Computed values

Task: estimate the r2SCAN+rVV10 result for a top Ti atom (originally bonded to 5 O) carrying 1 dmae (the surface has 1 H on its O atoms; dmae = 2-dimethylaminoethoxide) on adsorbate-free anatase TiO2(101) (surface area of 1.55 nm² per cell).
Answer: Bader net atomic charge (NAC) of Ti 2.33 e, summed ligand Bader charge -0.46 e, outward movement of the Ti atom 0.09 Å, length of the shortest bond between Ti and a surface atom 1.85 Å and number of remaining Ti–surface bonds 4